Simulation summary

crystal & theory & remark & result \\
\hline
In(101)/rutile-structured SiO₂(110) interface & r2SCAN+rVV10 with HSE06 band edges & - & E_c − E_F at the interface 2.93 eV \\
TiAl₃(001) (I4/mmm)/CdS(100) (F-43m) & r2SCAN+rVV10 with HSE06 band edges & this method failed a lab check: a barrier's change between two metals on one substrate & E_c − E_F at the interface 0.70 eV; E_F − E_v at the interface 1.41 eV \\
Th(111) (Fm-3m)/BaZnO₂(0001) (P3₁21) & r2SCAN+rVV10 with HSE06 band edges & this method failed a lab check: a barrier's change between two metals on one substrate & E_c − E_F at the interface 0.39 eV; E_F − E_v at the interface 3.59 eV \\
HfNi₂Si₂ on top of Ge(110) & r2SCAN with HSE06 band edges & this method failed its lab check & E_c − E_F at the interface 0.59 eV; E_F − E_v at the interface 0.06 eV \\